Computed values

regular C-C bond with added O near the interface of SiO2 on the polar faces of 4H-SiC (model 4), d = 1.1 Å into 4H-SiC, interface 1: SiO2/Si-face 4H-SiC(0001) by TASK (remark: one site in one model; shallow levels aren't counted; the passivant doesn't stay bonded at the defect; the defect moves or rebonds away from this site; includes a wider rearrangement of the stack) → lowest-formation-energy charge state with the Fermi level at the valence band edge of 4H-SiC 2 e, stable charge state at the CBM of 4H-SiC 0.00 e